DFT results

V_O with 2 added H near the a-HfO2/a-In2O3 interface, 6.5 Å into the a-In2O3 from interface 1 by HISS (remark: one site in one model; shallow levels aren't counted; the passivant doesn't stay bonded at the defect; a nearby site is lower; a lower state of another sort isn't counted; includes a wider rearrangement of the stack) → charge state stable throughout the band gap of amorphous In2O3 4 e